[ωB97X-D3(BJ)] gaseous Nb(OEt)3⁻, doublet, anion of: triethoxoniobium (remark: the ion is at best metastable): minimum center–ligand bond length r(Nb–O) = 1.924 Å, longest Nb(center)–O(ligand) distance = 1.977 Å, narrowest O–Nb–O angle = 106 °, largest angle subtended at Nb by two O atoms = 145 °